First-principles data

* NiBa₂Ge₂ [#65], (110)-oriented surface, spin-restricted: DFT-r2SCAN work function φ 1.87 eV